Simulation summary

adsorbed Al(CH₃)Br₂ on Al/Sc-terminated Al₃Sc(111)
functional: rev-vdW-DF2
remark: this method missed its lab check; some starts fell apart, so it may be short-lived
adsorption energy (negative if bound): -1.91 eV
formation energy (against Al(s), HBr(g), CH4(g) and H2(g)): -3.43 eV

amorphous In-Zn-O with In:Zn = 1:3, In atom (bonded to 6 O; 3.89 Å from the defect) at an O vacancy (charge +2; the missing O was bonded to 1 In and 3 Zn; nearest metals Zn at 2.1 Å, In at 2.2 Å, Zn at 2.3 Å, Zn at 2.4 Å and In at 3.4 Å)
functional: HSE06 on r2SCAN geometries
remark: such values missed their lab check, which had only other elements; a learned potential made the glass; includes a lasting rearrangement of the glass
quadrupole coupling C_Q of ¹¹⁵In: -123 MHz

reaction AsH(CF₃)(g) + e⁻ → AsH⁺(g) + CF₃⁻(g) + e⁻
functional: PBE0-D3(BJ)//ωB97X-D3(BJ)
remark: not checked against measurements
thermochemical threshold energy at 0 K: 10.57 eV

(010) β-Ga₂O₃ hydroxylated to 5.8 bridging and 5.8 terminal OH/nm², C atom (in C9H24HfN3; bonded to 3 H and N; one of 3 alike) of the adsorbed product of the step O-H* + Hf(NEtMe)4 → O-Hf(NEtMe)3* + HNEtMe, coverage 0.73 per nm²
functional: PBEsol ΔSCF on r2SCAN+rVV10 geometries
remark: not checked against measurements; the product may have lower forms
core-level C 1s binding-energy shift (relative to C bonded to 3 H and N in gaseous Hf(NEtMe)4): -0.96 eV

t-phase (P42/nmc) ZrO₂ with La and Y dopants on 3.12% and 3.12% of the cation sites and compensating vacancies on 1.56% of the O sublattice, stress-free, one quasi-random Zr30LaYO63 cell
functional: GGA-PBEsol
remark: not checked against measurements
calculated band gap (counting any defect levels): 3.9 eV

gaseous Ge(OMe)2, name: dimethoxogermanium
functional: ωB97X-D3(BJ)
Hirshfeld charge on the Ge atom: 0.40 e
Hirshfeld charge on each methoxo ligand: -0.20 e

corundum (Al₂O₃), P on the O site, in its lowest form at each charge
functional: HSE
remark: the supercell may bias an open shell's anisotropy; not checked against measurements
transition level above the valence band top at a hydrostatic volume change of -1.5% (+1/0): 3.695 eV
transition level above the valence band top at a hydrostatic volume change of +1.5% (+1/0): 3.677 eV
transition level above the valence band top at -2% biaxial strain in the (001) plane (+1/0): 3.592 eV
transition level above the valence band top at +2% biaxial strain in the (001) plane (+1/0): 3.553 eV
transition level above the valence band top at -1% strain under uniaxial stress along [100] in the most favourable orientation (+1/0): 3.686 eV
transition level above the valence band top at +1% strain under uniaxial stress along [100] in the most favourable orientation (+1/0): 3.662 eV

amorphous InGaZnO4 of low density (4.75 g/cm³), O atom (bonded to 1 In and 2 Zn; 2.81 Å from the defect) at an O vacancy (charge +2; the missing O was bonded to 3 In; nearest metals In at 2.4 Å, In at 2.6 Å, In at 2.9 Å, Zn at 3.1 Å and In at 4.0 Å)
functional: r²SCAN
remark: not checked against measurements; a learned potential made the glass; without the cell's charged background, about 0.2 eV higher per unit of positive charge; with the core hole its sign may differ
initial-state O 1s binding-energy shift (relative to its element's mean in the defect-free film): 0.42 eV
initial-state O 1s binding-energy shift (relative to the same atom without the defect): 0.66 eV

zinc-blende GaAs [F-43m, No. 216], K on the Ga site, charge -2, K relaxed off the site, no free-carrier scattering
functional: HSE06 (partly with r2SCAN force constants) + T-matrix and Boltzmann transport
remark: the same calculation in r2SCAN missed its lab check on dopants that give free carriers; the defect's scattering is probably a little low; from a small supercell, whose images affect the defect strongly; rough, as an atom is too loosely held to be harmonic
threshold defect concentration (lowering the lattice thermal conductivity at 300 K by 10%): 2.3e+18 cm⁻³
threshold defect concentration (lowering the lattice thermal conductivity at 300 K by 50%): 4.4e+19 cm⁻³

the gas-phase dissociative ionization e⁻ + ReO(NMe2) → Re(NMe2)⁺ + O + 2 e⁻
functional: B2GP-PLYP-D3(BJ)//ωB97X-D3(BJ)
remark: not checked against measurements; a ground state's spin is unsure
thermochemical threshold energy at 0 K: 13.89 eV

wurtzite AlN alloyed with Lu at 8.33% of the cation sites, (0001) film at +3% biaxial strain, one quasi-random Al44Lu4N48 cell, lowest unconstrained path found for polarization reversal in 48 formula units
functional: GGA-PBEsol
remark: not checked against measurements
switching barrier: 63.5 meV per formula unit

[WO₃F(OH)]2- + HF = [WO₂F₂(OH)₂]2- (aqueous)
functional: r2SCAN-D4/SMD//B3LYP-D4 with 12 explicit outer waters
remark: not checked against measurements, and ωB97M-V/SMD's mean absolute error on binding constants is 1.8 log units; a structure keeps a stray imaginary mode
log10 of the equilibrium constant at 25 °C: 4.9

ZrRe₂ [P6₃/mmc, No. 194], r2SCAN structure
functional: HSE
mean Fermi velocity: 5.06 ×10⁵ m/s

W [Im-3m, No. 229], B atoms dispersed at random in the lattice interstices, 3.0 per 100 lattice sites, atoms at rest, averaged over directions
functional: r2SCAN + Kubo-Greenwood on PBEsol geometries
remark: not checked against measurements; spin-orbit coupling, which is left out, would probably raise it
residual resistivity: 17.7 μΩ cm
residual resistivity per defect concentration: 5.9 μΩ cm per % of sites

D513 Cu2Al3(11-20) under a thin melt-quenched TiN layer, layer of 44 atoms per nm², mean of 2 samples, 142 Å² surface cell
functional: r²SCAN
remark: a learned potential made the layer
mean Al-N bond length between added atoms and the substrate: 1.98 Å
mean Al-Ti bond length between added atoms and the substrate: 2.96 Å
mean Cu-Ti bond length between added atoms and the substrate: 2.96 Å

amorphous InGaZnO_x (In/Ga/Zn molar ratio 4/1/1), In atom (bonded to 6 O; 3.95 Å from the defect) at interstitial H (charge -1; as H on metal; nearest metals In at 1.9 Å, Zn at 2.0 Å, In at 2.0 Å, Ga at 3.2 Å and In at 3.5 Å)
functional: LAK on r2SCAN geometries
remark: such values missed their lab check, which had only other elements; a learned potential made the glass; usually not the lowest form at this charge
quadrupole coupling C_Q of ¹¹⁵In: 172 MHz

electron-attachment-induced fragmentation of vapor-phase Cl₂O into ClO⁻ and neutral Cl
functional: CCSD(T)//ωB97X-D3(BJ)
remark: not checked against measurements
thermochemical threshold energy at 0 K: -0.83 eV

amorphous HfO2 with 6.7 OH per nm², reaction O-H* + ZrCl4 → O-ZrCl3* + HCl, 1.19 nm² cell
functional: r2SCAN+rVV10
remark: this method missed its lab check on barriers; includes a surface proton's move; one patch of a glass that a learned potential made
activation barrier (from the adsorbed state): 1.08 eV

Pd at the Σ9 (221)[1-10] symmetric tilt grain boundary in fcc Cu, one solute atom per 0.77 nm²
functional: RPBE
remark: only its sign in r2SCAN was checked against measurements
Rice-Wang change in the work of separation per solute atom (negative if embrittling) (solute at its most stable site on either fracture surface): -0.02 eV

addition of neutral C₂H₂O₄ to [Si(OH)₄] yielding [Si(C₂HO₄)(OH)₃(H₂O)] in aqueous medium, ligand, in any protonation state: oxalate
functional: ωB97M-V/C-PCM//B3LYP-D4 with no outer waters
remark: not checked against measurements, and ωB97M-V/SMD's mean absolute error on binding constants is 8.1 log units
log10 of the equilibrium constant at 25 °C: -7.8

HF-mediated Si–O bond hydrolysis in Si(OSiH₃)(OH)₂–OSiH₃ (SiO₂ cluster model) in water, 3 further explicit waters, etchant at 1 mol/L, associative path
functional: PBE0-D3(BJ)/SMD//B3LYP-D4
remark: this method missed its lab check
Gibbs energy barrier at 25 °C (largest rise from the reactants or any minimum reached first): 88.7 kJ/mol
log10 of the Eyring rate per bond in s⁻¹ (25 °C, 1 mol/L of etchant): -2.8

Ca and Si co-doped wurtzite GaN (16.7% and 16.7% of cation sites, respectively), stress-free, one quasi-random Ga32Ca8Si8N48 cell
functional: r²SCAN
remark: the same calculation in r2SCAN+rVV10 missed its lab check
optical permittivity perpendicular to c: 5.32
optical permittivity along c: 5.41

bilayer-stepped 4H-SiC(0001), otherwise H-saturated, reaction SiHCl3(g) → SiCl3* + H* (dissociative adsorption; SiCl3 goes to the C atom and H to the Si atom) at an atom of a step's edge and the lower terrace's nearest (bare C and bare Si), 2.62 nm² cell
functional: HSE06-D3(BJ)//r2SCAN+rVV10
remark: r2SCAN+rVV10 missed its lab check on barriers
activation barrier (from the adsorbed state): 0.01 eV
transition-state energy (relative to the separated reactants): -0.57 eV
reverse barrier: 2.48 eV
overall barrier (largest rise from any state to a later one): 0.01 eV

*AlH₂ → *AlH + *H over Ru(0001)
functional: optB88-vdW//rev-vdW-DF2
remark: this method puts whole depositions too far uphill
reaction energy (each species adsorbed separately): -0.05 eV